First-principles data

conversion of the ring substituent CH(CH3)2 to CH(CH2)(CH3) in adsorbed cyclo[C(CH(CH3)2)CHCC(CH3)(O)CHCH], with release of H* onto Ru(10-15) was studied in rev-vdW-DF2 (remark: not checked against measurements), where its reaction energy at infinite separation of the adsorbed species equals -0.38 eV.
the reaction CH2C* → CH2* + C* on Mo(110) was studied in RPBE//rev-vdW-DF2 (remark: not checked against measurements), where its reaction energy at infinite separation of the adsorbed species equals -0.03 eV.